interstitial H near the interface of Hf₀.₅Zr₀.₅O₂/SiO₂ on Si(001), 0.6 Å into amorphous SiO₂ from interface 2 = first SiO₂/Hf₀.₅Zr₀.₅O₂ boundary, +1 state bonded to 1 O, -1 state bonded to 1 Hf / HSE06 (remark: one site in one model; its depth differs with its charge) / total spin moment in charge state -1 0.00 μ_B / length of the shortest bond formed by the H atom, with Hf, charge state -1 1.820 Å / q_IAO(H), charge state -1 -0.28 e
Si dangling bond plus Br, back-bonded to two Si and one O, near the interface of a HfO₂/SiO₂ stack on Si(001), distance from interface 4 0.5 Å, within Si, underside (001) face adjoining SiO₂ / HSE06 (remark: one site in one model; its depth differs with its charge) / total spin moment in charge state 0 0.00 μ_B / length of the shortest bond formed by the Br atom, with Si, charge state 0 2.228 Å / q_IAO(Br), charge state 0 -0.22 e
H interstitial near the o-Hf₀.₅Zr₀.₅O₂(100)/a-Al₂O₃ interface, at a depth of 6.4 Å inside orthorhombic Hf₀.₅Zr₀.₅O₂ measured from interface 1, with 1 O bond(s) in the +1 charge state and 1 Hf plus 2 Zr bonds in the -1 charge state / HSE06 (remark: one site in one model) / total spin moment in charge state -1 0.00 μ_B / length of the shortest bond formed by the H atom, with Hf, charge state -1 1.985 Å / q_IAO(H), charge state -1 -0.23 e
V_O–2H complex near the interface of a-La₂O₃ on a-SiO₂, in the amorphous La₂O₃, 1.8 Å away from interface 1 / HSE06 (remark: one site in one model) / total spin moment in charge state 0 0.00 μ_B
one B atom + pristine 1L-WSe₂ (1H phase, no substrate), at its deepest site / rev-vdW-DF2 on r2SCAN+rVV10 geometries (remark: a lower site may be missing) / total m_spin 1 μ_B
V_O near the m-ZrO₂(001)/a-SiO₂ interface, 0.8 Å into monoclinic ZrO₂ from interface 2, site bonded to 2 Zr / HSE06 (remark: one site in one model) / total spin moment in charge state -2 0.00 μ_B / d_min(Zr–Zr) across the vacancy, q = -2 3.06 Å / peak single-atom spin from Hirshfeld population analysis, on Zr, in the -2 charge state 0.21 μ_B
interstitial H near the interface of amorphous HfO2 on monolayer WS2, 5.6 Å into the amorphous HfO2 from interface 2, bonded to 1 O at charge +1, bonded to 3 Hf at charge -1 / HSE06+D3(BJ) (remark: one site in one model; its depth differs with its charge) / total spin moment in charge state +1 0.00 μ_B / length of the shortest bond formed by the H atom, with O, charge state +1 0.965 Å / q_IAO(H), charge state +1 0.39 e
regular Si-Si bond with added Cl near the interface of SiO₂ on Si₀.₇₅Ge₀.₂₅(001) strained to Si, d_int = 1.6 Å (in Si₀.₇₅Ge₀.₂₅, from interface #1) / HSE06 (remark: one site in one model; the passivant doesn't stay bonded at the defect; the defect moves or rebonds away from this site; its depth differs with its charge) / total spin moment in charge state +1 0.00 μ_B / length of the shortest bond formed by the Cl atom, with Si, charge state +1 2.062 Å / q_IAO(Cl), charge state +1 -0.23 e
near-interfacial V_O defect with one H atom added, a-HfO₂ on a-SiO₂, in the amorphous HfO₂, 5.5 Å away from interface 1 / HSE06 (remark: one site in one model) / total spin moment in charge state +1 0.00 μ_B / length of the shortest bond formed by the H atom, with Hf, charge state +1 2.004 Å / q_IAO(H), charge state +1 -0.29 e
one C atom replacing Si in the vicinity of the SiO₂/4H-SiC(112̄0) interface, 2.1 Å from interface 2 in a-SiO₂, coordinated by 4 O / HSE06 (remark: one site in one model) / total spin moment in charge state +1 1 μ_B / length of the shortest bond formed by the C atom, with O, charge state +1 1.264 Å / q_IAO(C), charge state +1 0.83 e / peak single-atom spin from Hirshfeld population analysis, on O, in the +1 charge state 0.53 μ_B
interstitial indium near the interface between amorphous HfO₂ and the underlying amorphous InGaZn₄O₇, within amorphous HfO₂, 0.4 Å off interface 1, attached to 4 O in charge state q = +3, to 3 O in charge state q = +1 / HSE06 (remark: one site in one model; the defect moves or rebonds away from this site) / total spin moment in charge state +2 1 μ_B / length of the shortest bond formed by the In atom, with O, charge state +2 2.123 Å / q_IAO(In), charge state +2 0.73 e / peak single-atom spin from Hirshfeld population analysis, on In, in the +2 charge state 0.41 μ_B
O vacancy near the a-SiO₂/monolayer-MoS₂ interface, 4.0 Å from interface 2 in a-SiO₂, coordinated by 2 Si / HSE06+D3(BJ) (remark: one site in one model) / total spin moment in charge state 0 0.00 μ_B / d_min(Si–Si) across the vacancy, q = 0 2.43 Å
interstitial O near the interface of SiO2 on the polar faces of GaN, 6.2 Å into the amorphous SiO2 from interface 1, the Ga face, (0001), of GaN against SiO2, bonded to 1 O + 1 Si at charge +1, bonded to 1 Ga + 1 Si at charge -2 / HSE06 (remark: one site in one model; its depth differs with its charge) / total spin moment in charge state -1 1 μ_B / length of the shortest bond formed by the O atom, with Si, charge state -1 1.666 Å / q_IAO(O), charge state -1 -0.73 e / peak single-atom spin from Hirshfeld population analysis, on O, in the -1 charge state 0.64 μ_B
an N vacancy with added F near the interface of Si3N4 on the polar faces of GaN, 1.4 Å into the amorphous Si3N4 from interface 2, the N face, (000-1), of GaN against Si3N4 / HSE06 (remark: one site in one model) / total spin moment in charge state 0 0.00 μ_B / length of the shortest bond formed by the F atom, with Si, charge state 0 1.605 Å / q_IAO(F), charge state 0 -0.52 e
a Ge dangling bond (backed by two O and one Ge) with added Cl near the interface of GeO2 on Ge(001) (model 2), 1.2 Å into the amorphous GeO2 from interface 1 / HSE06 (remark: one site in one model) / total spin moment in charge state 0 0.00 μ_B / length of the shortest bond formed by the Cl atom, with Ge, charge state 0 2.128 Å / q_IAO(Cl), charge state 0 -0.22 e
As-for-Mo substitution in a freestanding 2H-phase MoS₂ monolayer / HSE06 (remark: such sites, shapes and spins missed their lab check) / μ_spin, net, at charge +1 2 μ_B / minimum As–S distance for defect charge +1 2.44 Å / Bader partial charge on the As atom, cell charge +1 1.04 e / μ_spin, net, at charge 0 1 μ_B / minimum As–S distance for defect charge 0 2.40 Å / Bader partial charge on the As atom, cell charge 0 1.05 e
Al vacancy near the interface of SiO₂ on the polar faces of Al₀.₂₅Ga₀.₇₅N, distance into Al₀.₂₅Ga₀.₇₅N from interface 1 of 5.9 Å, interface 1 being the metal-polar (0001) face of Al₀.₂₅Ga₀.₇₅N against SiO₂, neighbours 4 N / HSE06 (remark: one site in one model) / total spin moment in charge state -3 0.00 μ_B / d_min(N–N) across the vacancy, q = -3 3.52 Å
O vacancy with added H near the interface of Al₂O₃ on In₀.₅Ga₀.₅As(001) terminated by As, 1.0 Å into amorphous Al₂O₃ from interface 1, the upper As-terminated In₀.₅Ga₀.₅As(001) face against Al₂O₃ / HSE06 (remark: one site in one model) / total spin moment in charge state +1 0.00 μ_B / length of the shortest bond formed by the H atom, with Al, charge state +1 1.733 Å / q_IAO(H), charge state +1 -0.23 e
one Cl atom on free-standing monolayer h-BN with an O-substituted single B vacancy (its 3 rim atoms replaced by O), at the transition state for permeation / HSE06-D3(BJ) on r2SCAN+rVV10 geometries (remark: bonds of the sheet break open) / total m_spin 1 μ_B / computed Γ-point band gap (71-atom sheet supercell) 2.79 eV
one F atom on free-standing graphene with a divacancy, where it lands / HSE06-D3(BJ) on r2SCAN+rVV10 geometries (remark: the spin state depends on the k-mesh) / total m_spin 1 μ_B
one C atom replacing Si in the vicinity of the Al₂O₃/4H-SiC(0001) interface, 3.4 Å from interface 1 toward the 4H-SiC bulk, Si face (0001) of 4H-SiC in contact with Al₂O₃, C-coordinated site, CN = 4 / HSE06 (remark: one site in one model) / total spin moment in charge state 0 0.00 μ_B / minimum bond length at the C atom (C–C bond), charge state 0 1.660 Å / q_IAO(C), charge state 0 0.10 e
gallium on the arsenic site near the Al₂O₃/GaAs(001) interface (As-terminated GaAs), 1.5 Å into the GaAs from interface 2, the lower As-terminated (001) face of GaAs against Al2O3, at a site bonded to 1 Al + 1 As + 2 Ga / HSE06 (remark: one site in one model) / total spin moment in charge state +1 1 μ_B / length of the shortest bond formed by the Ga atom, with As, charge state +1 2.515 Å / q_IAO(Ga), charge state +1 0.14 e / peak single-atom spin from Hirshfeld population analysis, on Ga, in the +1 charge state 0.22 μ_B
oxygen vacancy with an added hydrogen atom near the interface of orthorhombic Hf₀.₅Zr₀.₅O₂(100) deposited on amorphous SiO₂, in the amorphous SiO₂, 1.9 Å away from interface 1 / HSE06 (remark: one site in one model; the passivant doesn't stay bonded at the defect) / total spin moment in charge state +3 0.00 μ_B / length of the shortest bond formed by the H atom, with O, charge state +3 0.976 Å / q_IAO(H), charge state +3 0.43 e
an N dangling bond (backed by two Al and one Ga) with Se in place of the N near the interface of Si3N4 on the polar faces of Al0.25Ga0.75N, 1.0 Å into the Al0.25Ga0.75N from interface 2, the N face, (000-1), of Al0.25Ga0.75N against Si3N4 / HSE06 (remark: one site in one model; its depth differs with its charge) / total spin moment in charge state +1 1 μ_B / length of the shortest bond formed by the Se atom, with Ga, charge state +1 2.373 Å / q_IAO(Se), charge state +1 -0.20 e / peak single-atom spin from Hirshfeld population analysis, on N, in the +1 charge state 0.65 μ_B
a Ga vacancy with added 2 H near the interface of Al2SiO5 on GaN(0001), 3.5 Å into the GaN from interface 1, the Ga face, (0001), of GaN against Al2SiO5 / HSE06 (remark: one site in one model) / total spin moment in charge state +4 1 μ_B / peak single-atom spin from Hirshfeld population analysis, on N, in the +4 charge state 0.48 μ_B
interstitial H in the near-interface region of a pseudomorphic Al₀.₅Ga₀.₅N/GaN(0001) heterostructure, 0.1 Å into the Al0.5Ga0.5N from interface 2, the N face, (000-1), of GaN against Al0.5Ga0.5N, bonded to 1 Ga + 1 N at charge +1, bonded to 2 Al + 1 Ga at charge -1 / HSE06 (remark: one site in one model) / total spin moment in charge state +1 0.00 μ_B / length of the shortest bond formed by the H atom, with N, charge state +1 1.004 Å / q_IAO(H), charge state +1 0.24 e
amorphous Al₂O₃/bixbyite In₂O₃(001) heterostructure containing a near-interface C_O center with extra H, distance to interface 1: 6.2 Å, bixbyite In₂O₃ side / HSE06 (remark: one site in one model; the passivant doesn't stay bonded at the defect; its depth differs with its charge) / total spin moment in charge state +5 0.00 μ_B
near-interface O vacancy in a-SiO₂/β-Ga₂O₃(2̄01), 3.0 Å from interface 1 in a-SiO₂, coordinated by 2 Si / HSE06 (remark: one site in one model) / total spin moment in charge state +1 1 μ_B / d_min(Si–Si) across the vacancy, q = +1 2.90 Å / peak single-atom spin from Hirshfeld population analysis, on Si, in the +1 charge state 0.39 μ_B
interstitial H near the interface of SiO2 on Si(001) under 1.5% biaxial tension, 1.2 Å into the amorphous SiO2 from interface 1, bonded to 1 Si at charge +1, bonded to 1 H at charge -1 / HSE06 (remark: one site in one model; its rebonding leaves an atom further out short of a bond; the H stays a proton, with its electrons on the stack's own atoms) / total spin moment in charge state 0 1 μ_B / length of the shortest bond formed by the H atom, with O, charge state 0 0.962 Å / q_IAO(H), charge state 0 0.40 e / peak single-atom spin from Hirshfeld population analysis, on Si, in the 0 charge state 0.50 μ_B
substitutional As on the Ga site in freestanding GaSe monolayer / HSE06 (remark: such sites, shapes and spins missed their lab check) / μ_spin, net, at charge +2 0.0 μ_B / minimum As–Se distance for defect charge +2 2.39 Å / Bader partial charge on the As atom, cell charge +2 0.39 e / μ_spin, net, at charge +1 1 μ_B / minimum As–Se distance for defect charge +1 2.41 Å / Bader partial charge on the As atom, cell charge +1 0.26 e
one O atom on free-standing monolayer 1H-WSe2 with two Se vacancies, one in each face and as close as they can be, at the transition state for passing through / HSE06-D3(BJ) on r2SCAN+rVV10 geometries (remark: bonds of the sheet break open) / total m_spin 2 μ_B / largest antiparallel local magnetic moment (magnitude, within the PAW sphere) 0.10 μ_B / largest magnitude among the atomic moments, PAW sphere 0.58 μ_B / computed Γ-point band gap (79-atom sheet supercell) 1.12 eV
N_O-H complex near the a-SiO₂/a-InGaZnO₄ interface, in the amorphous InGaZnO₄, 1.1 Å away from interface 2 / HSE06 (remark: one site in one model; the passivant doesn't stay bonded at the defect) / total spin moment in charge state +6 0.00 μ_B